Crystal	Symmetry	Case	Method	Remark	Result
amorphous InGaZnO$_{4}$ with a low mass density of 4.75 g cm⁻³	-	O atom (bonded to 1 In, 1 Ga and 1 Zn; 3.94 Å from the defect) at an O vacancy holding one H (charge +1; as H on metal; the missing O was bonded to 1 In, 2 Ga and 1 Zn; nearest metals Ga at 1.9 Å, Ga at 2.2 Å, In at 2.3 Å, Zn at 2.5 Å and Ga at 3.0 Å)	LAK on r2SCAN geometries	such values missed their lab check; a learned potential made the glass	quadrupole coupling C_Q of ¹⁷O 5.78 MHz
amorphous In-Zn-O with In:Zn = 1:2	-	In atom (bonded to 6 O; 2.66 Å from the defect) at interstitial H (charge +1; as a hydroxyl; nearest metals Zn at 2.5 Å, In at 2.5 Å, In at 2.7 Å, In at 2.7 Å and In at 2.8 Å)	r2SCAN	not checked against measurements; a learned potential made the glass; without the cell's charged background, about 0.2 eV higher per unit of positive charge; with the core hole its sign may differ	initial-state In 1s binding-energy shift (relative to its element's mean in the defect-free film) -0.08 eV; initial-state In 1s binding-energy shift (relative to the same atom without the defect) 0.15 eV
Si(100)-(2×1), with one OH and one H on each dimer, and every OH on the same side of the row	-	O atom (in C2H4O2; bonded to C, and to Si of the surface) of reacted acetic acid (inserted into a surface Si-Si bond), coverage 0.85 per nm²	PBEsol ΔSCF on r2SCAN+rVV10 geometries	other products may be lower	core-level O 1s binding energy (from the vacuum level of the adsorbate-free surface, calibrated to one measured line) 536.24 eV
β-Si3N4	P63/m	Au on Si's site	r2SCAN	this charge state isn't settled	distance from the Au atom to its nearest neighbour, N (charge +1) 1.95 Å; displacement of the Au atom from the lattice site (charge +1) 0.34 Å; distance from the Au atom to its nearest neighbour, N (charge 0) 1.96 Å; displacement of the Au atom from the lattice site (charge 0) 0.37 Å; distance from the Au atom to its nearest neighbour, N (charge -1) 1.98 Å; displacement of the Au atom from the lattice site (charge -1) 0.37 Å
polar orthorhombic (Pca21) ZrO2 with Sr on 6.25% of the cation sites and compensating vacancies on 3.12% of the O sites	-	(001) film at -2% biaxial strain, one quasi-random Zr30Sr2O62 cell	r2SCAN+rVV10	-	density 6.045 g/cm³; effective polar phonon frequency 308 cm-1
surface decomposition of AlH(CH$_{3}$)I* to AlH(CH$_{3}$)* + I* on the Al termination of θ-CuAl$_{2}$(001)	-	-	optB88-vdW//rev-vdW-DF2	this method puts whole depositions too far uphill	reaction energy (each species adsorbed separately) 0.03 eV
dried a-SiO$_{2}$ slab with a free OH coverage of 1.4 nm⁻² and strained Si exposed at the surface	-	surface Si atom (bonded to 3 O, and to C of the adsorbate; 1.3 Å below the adsorbate-free surface's top heavy atom) beside reacted CF2 (inserted into a surface Si-O bond), coverage 0.69 × 10¹⁴ cm⁻²	PBEsol ΔSCF on r2SCAN+rVV10 geometries	its lab check passed, but had no case like this; one small patch, and a learned potential made the glass; the surface is metastable, as it has a lower form; other products may be lower	core-level Si 2p3/2 binding energy (from the vacuum level of the adsorbate-free surface, calibrated to one measured line) 108.59 eV; core-level Si 2p3/2 binding-energy shift (relative to the substrate's own line) 0.02 eV
an isolated pair of neutral Sr atoms	-	lowest electronic state found, spin-unrestricted	scalar-relativistic CCSD(T)	unlike r2SCAN's	net number of unpaired spins (0.3 Å apart) 2; net number of unpaired spins (0.9 Å apart) 0.00; net number of unpaired spins (1.1 Å apart) 0.00; net number of unpaired spins (1.2 Å apart) 2; net number of unpaired spins (1.3 Å apart) 2; net number of unpaired spins (1.4 Å apart) 2
amorphous Al$_{2}$O$_{3}$ with 7.2 OH/nm²	-	reaction Hf(NEtMe)4 → Hf(NEtMe)3* + NEtMe* (Hf(NEtMe)4 = tetrakis(ethylmethylamido)hafnium), 2.22 nm² supercell	optB88-vdW//r2SCAN+rVV10	not checked against measurements; one patch of a glass that a learned potential made; the slab has a lower form	reaction energy (from the separated reactants to the adsorbed products, with the surface annealed) -1.71 eV
amorphous mixed oxide of indium, gallium and zinc in the atomic proportions 3:1:1	-	O atom (neighbours In at 2.01 Å (which has 5 O), In at 2.04 Å (3 O), In at 2.11 Å (6 O); 2.74 Å from the defect) at an O vacancy holding one H (charge 0; as H on metal; the missing O was bonded to 4 In; nearest metals In at 2.1 Å, In at 2.1 Å, In at 2.6 Å, In at 2.6 Å and In at 2.9 Å)	r2SCAN	not checked against measurements; a learned potential made the glass; it may ionize in a larger cell; this form is never the stable one in HSE06	isotropic ¹⁷O hyperfine coupling -25.8 MHz; principal ¹⁷O hyperfine value (smallest in size) -13.3 MHz; principal ¹⁷O hyperfine value (middle in size) -13.7 MHz; principal ¹⁷O hyperfine value (largest in size) -50.6 MHz
amorphous In-Ga-Zn oxide (In:Ga:Zn = 10:1:1)	-	In atom (neighbours O at 2.08, 2.10, 2.13, 2.14 and 2.42 Å; nearest metal In at 3.16 Å; 3.72 Å from the defect) at interstitial H (charge +1; as a hydroxyl; nearest metals In at 2.6 Å, In at 2.6 Å, In at 3.0 Å, In at 3.1 Å and In at 3.2 Å)	r2SCAN ΔSCF	not checked against measurements; a learned potential made the glass; includes a lasting rearrangement of the glass; without the cell's charged background, about 0.2 eV higher per unit of positive charge	core-level In 3d binding-energy shift (relative to its element's mean in the defect-free film) 0.57 eV
initially unpassivated copper (110) surface with chlorine adsorbed to an areal density of 16.7 atoms/nm²	-	removal of one surface atom as CuCl(g), 0.72 nm² surface cell	RPBE//r2SCAN+rVV10	not checked against measurements; a rebuilt layer, which a real surface needn't reach; an upper bound	removal energy (at the easiest site found, with any ligands taken from the surface) 1.48 eV
perovskite SrTiO3	-	(001) film at -2% biaxial strain, space group I4cm, pseudocubic axes a ≤ b	PBEsol on r2SCAN+rVV10 geometries	not checked against measurements	mean Born effective charge of Sr along a 2.50 e; mean Born effective charge of Sr along b 2.50 e; mean Born effective charge of Sr along c 2.63 e; mean Born effective charge of Ti along a 7.22 e; mean Born effective charge of Ti along b 7.22 e; mean Born effective charge of Ti along c 6.15 e
gas-phase reaction SiH3(iBu) → SiH2 + isobutane	-	-	transition-state theory on ωB97M(2)//PBE0-D3(BJ)	not checked against measurements	log10 of the high-pressure rate constant in s⁻¹ (200 °C) -19.5; log10 of the high-pressure rate constant in s⁻¹ (300 °C) -13.7; log10 of the high-pressure rate constant in s⁻¹ (400 °C) -9.6
electron-induced heterolytic cleavage RuO$_{2}$H → RuO$_{2}$⁺ + H⁻ in the gas phase	-	-	r2SCAN-D4//ωB97X-D3(BJ)	not checked against measurements	thermochemical threshold energy at 0 K 11.93 eV
the gas-phase dissociative electron attachment e⁻ + TaFCl → TaF⁻ + Cl	-	-	PBE0-D3(BJ)//ωB97X-D3(BJ)	not checked against measurements; a ground state's spin is unsure	thermochemical threshold energy at 0 K 4.47 eV
gaseous SnFCl2	-	name: dichlorofluorotin	ωB97M-V without VV10//ωB97X-D3(BJ)	-	dipole moment 2.46 D
amorphous In-Ga-Zn oxide (In:Ga:Zn = 5:1:3)	-	Zn atom (bonded to 4 O; 3.37 Å from the defect) at interstitial H (charge -1; as a hydroxyl; nearest metals Ga at 2.4 Å, Ga at 2.5 Å, In at 2.6 Å, Zn at 3.0 Å and In at 3.1 Å)	HSE06 on r2SCAN geometries	such values missed their lab check; a learned potential made the glass; it may ionize in a larger cell; metals trap two of the electrons, and in HSE06 such forms are almost never as stable as charge +1; includes a lasting rearrangement of the glass	quadrupole coupling C_Q of ⁶⁷Zn 15.5 MHz
CHCHC adsorbed on Al/Sc-terminated Al3Sc(111)	-	-	r2SCAN+rVV10//rev-vdW-DF2	the same calculation in rev-vdW-DF2 missed its lab check	formation energy (against CH4(g) and H2(g)) 4.05 eV
H$_{2}$O + SiF$_{2}$(OH)(CH$_{2}$SiH$_{3}$) → SiH$_{3}$(CH$_{3}$) + SiF$_{2}$(OH)$_{2}$ (in water)	-	non-ionized species at 1 mol·L⁻¹ in pure water, solvent not modeled explicitly	PBE0-D3(BJ)/SMD//B3LYP-D4	checked against only a few measurements	Gibbs energy of reaction at 25 °C -83.5 kJ/mol
vacuum-separated Hf$_{0.5}$Zr$_{0.5}$O$_{2}$ (011) slab containing 8 cation planes and constructed from the non-centrosymmetric orthorhombic structure (space group Pca2_1)	-	polar axis c, Hf and Zr in alternate planes, at +3% biaxial strain, bare, faces named by its polarization as cut	one-shot HSE06 on r2SCAN+rVV10 orbitals and geometries	not checked against measurements; the film left that phase as it relaxed, and what it became depends on the search; the k-mesh can miss a band edge	ionisation energy (polarization's positive face) 7.06 eV; ionisation energy (polarization's negative face) 7.07 eV; electron affinity (polarization's positive face) 1.55 eV; electron affinity (polarization's negative face) 1.56 eV; calculated band gap (counting any surface states) 5.51 eV
wurtzite-type ZnO with lithium substituted on 4.17% and aluminum on 4.17% of the cation sites	-	zero external stress, random alloy modelled by one Zn$_{44}$Li$_{2}$Al$_{2}$O$_{48}$ SQS	r2SCAN+rVV10	-	mean Born effective charge of O (perpendicular to c) -2.05 e; mean Born effective charge of O (along c) -2.10 e
the aqueous equilibrium [SbF5(H2O)] + F⁻ ⇌ [SbF6]⁻ + H2O	-	-	r2SCAN-D4/SMD//B3LYP-D4 with no outer waters	the same calculation in ωB97M-V/SMD missed its lab check; the method's mean absolute error on like measurements is 8.8 log units	log10 of the binding constant at 25 °C 28.9
gas-phase reaction Ta(NEt)Me3 → Ta(NEt)Me2 + Me	-	-	a collision-limit estimate on ωB97M-V//PBE0-D3(BJ)	not checked against measurements	log10 of an upper bound on the high-pressure rate constant in s⁻¹ (200 °C) -19.7; log10 of an upper bound on the high-pressure rate constant in s⁻¹ (300 °C) -13.1; log10 of an upper bound on the high-pressure rate constant in s⁻¹ (400 °C) -8.5